Simulation summary

Task: estimate the transition-state theory on r2SCAN+rVV10 result for HfCl4 adsorbed on Cu(100), with half a layer of Cl in fourfold hollows (c(2×2)) (1.01 nm² cell, gas at 10 Pa) (remark: not checked against measurements).
Answer: log10 of the equilibrium fractional coverage by the intact molecule, ignoring reactions (250 °C) -8.7

Q: What does transition-state theory on r2SCAN+rVV10 give for the reaction Al(iBu)3 → Al(iBu)2* + iBu* (Al(iBu)3 = triisobutylaluminium) at a full inhibitor layer of aniline (bound by aniline → C6H6N* + ½ H2; 2.7 per nm²) on clean W(110) surface (10 Pa gas pressure, 1.48 nm² cell) (remark: not checked against measurements; an unconfirmed saddle; the product can fall back, so it assumes a further step that takes 1 s; with estimated vibrations)?
A: The log10 of the net rate per site in s⁻¹, ignoring competing reactions (150 °C) is -29.0, the log10 of the net rate per site in s⁻¹, ignoring competing reactions (250 °C) is -24.9 and the log10 of the net rate per site in s⁻¹, ignoring competing reactions (350 °C) is -23.5.